- inward diffusion of N at the Mo(110) surface, the most weakly bound atom of an adsorbed layer of 10.7 N atoms/nm² (6 per cell), with the others left on the surface, from its most stable site up to 2.15 Å deep to that 2.15 to 4.3 Å deep: BEEF-vdW on rescaled rev-vdW-DF2 geometries (remark: not checked against measurements) overall activation energy (no ZPE) 1.74 eV
- amorphous HfO2 with 6.7 OH/nm², reaction [C5H7O2]* + HfCp2Cl2 → Cl* + [C5H7O2]Hf(C5H5)2Cl* (HfCp2Cl2 = dichlorobis(cyclopentadienyl)hafnium) at a full inhibitor layer of acetylacetone (enol) (bound by Hacac + OH* → C5H7O2* + H2O; 3.3 per nm²), 1.19 nm² periodic slab, gas held at 10 Pa: transition-state theory on ωB97M-V//r2SCAN+rVV10 (remark: not checked against measurements; from a constrained structure, not a true saddle; one patch of a glass that a learned potential made; the product can fall back, so it assumes a further step that takes 1 s; with estimated vibrations) log₁₀ of the net reaction rate per surface site (s⁻¹) at 150 °C, side reactions ignored -16.1, log₁₀ of the net reaction rate per surface site (s⁻¹) at 250 °C, side reactions ignored -13.3, log₁₀ of the net reaction rate per surface site (s⁻¹) at 350 °C, side reactions ignored -12.9
- a-In-Zn-O (In:Zn = 1:1) containing an O_i defect, where, in charge state 0, a peroxide bond joins an O lying 2.12 Å from Zn and 2.19 Å from In to an O lying 2.25, 2.34 and 2.55 Å from three In atoms: HISS (remark: a learned potential made the glass; not checked against measurements, and a related check on crystals missed; one site in one model; includes a lasting rearrangement of the glass) (0/2−) charge transition level below the CBM 0.81 eV, (0/2−) charge transition level above the VBM 2.04 eV
- SiMe4 adsorbed on Si(111), with one H on each top Si atom, coverage 0.87 per nm², intact: r2SCAN+rVV10 slab deformation energy 0.00 eV, adsorbate deformation energy 0.00 eV, interaction energy of adsorbate and substrate frozen in their adsorbed geometries -0.26 eV, nonlocal dispersion contribution to the adsorption energy -0.23 eV